Crystal; Symmetry; Case; Functional; Remark; Result
CrB; Cmcm; +1.5% shear strain between [001] and [010]; DFT-PBEsol; -; "density of states within about 0.2 eV of the Fermi level 0.665 states/eV per atom; mean Fermi velocity 3.414 10⁵ m/s; energy relative to the unstrained cell 1.391 meV/atom; shear stress 3.623 GPa"
RhCo6; C2/m; -; r2SCAN-L; -; net moment 1.6 μB/atom
FeCo4Ni3; Pmm2; -; DFT-PBEsol; -; theoretical band gap 0.0 eV
InAlN2; P-3m1; -; DFT (LDA); -; hole mass (harmonic mean over directions) 0.943 m_e
Ni3Li; Pmm2; -; DFT (LDA); -; "density of states within about 0.2 eV of the Fermi level 1.184 states/eV per atom; mean Fermi velocity 1.953 10⁵ m/s; spin polarisation near the Fermi level -48.09 %; shear modulus (Hill average) 69.56 GPa; Young's modulus (Hill average) 183.8 GPa; largest spin moment on one atom 0.440 μB"
CeMnCuGe2; I-4m2; -; MACE-MPA-0 (machine-learned potential); -; bulk modulus 85 GPa
HfPt2Se3Te3; Cm; at the lattice parameters of VPt2Se3Te3; DFT-HSE06; -; theoretical band gap 0.0 eV
Ag2Li2TiS4; Cm; -; DFT-HSE06; -; theoretical band gap 2.7 eV
Cu3IrZn8; Pm-3m; -; PET-OMat-S (machine-learned potential); -; "shear modulus (Hill average) 8.22 GPa; Young's modulus (Hill average) 23.77 GPa; elastic constant C11 84.82 GPa; elastic constant C12 68.65 GPa; elastic constant C44 8.30 GPa; Poisson's ratio (Hill average) 0.447"
InGaS2; P3m1; -; r2SCAN+D3(BJ); -; energy of formation -0.7 eV/atom
chromium disilicide; P4/mmm; -; DFT-HSE06; not the ground state; "density of states within about 0.2 eV of the Fermi level 0.165 states/eV per atom; spin polarisation near the Fermi level -68.90 %; largest spin moment on one atom 2.080 μB"
ScBiSeTe2; R-3m; -; rev-vdW-DF2; -; density of states within about 0.2 eV of the Fermi level 0.097 states/eV per atom